Calculated properties

At the Stillinger-Weber (force field) level, Cd5S4Se in I-4 shows a G_VRH of 39.27 GPa, a VRH Young's modulus of 96.57 GPa, a C11 of 107.5 GPa, a C12 of 33.47 GPa, a C13 of 37.50 GPa and a C33 of 103.5 GPa. At the PBEsol level, Co3Pt3Ni2 in Immm shows an atomic volume of 12 Å³ per atom. According to mBEEF, Cu3In (100) in I4/mmm, no. 139 (7.6 Å thick film) (remark: doubtful) has a N(E) within ~0.2 eV of E_F of 0.310 states/eV per atom. At the r2SCAN+rVV10 level, a substitutional chlorine impurity at the oxygen site (site 2 of 2) in trirutile Ta2VO6 (1 in every 24 substituted) (remark: not the ground state; doubtful: it includes the strain energy of another functional's geometry) shows a substitution energy of 4.3 eV.